First-principles data

## β-BaV2(P2O7)2
r2SCAN+U results
remark: the magnetic order is undecided
total magnetic moment per atom: 0.2 Bohr magnetons per atom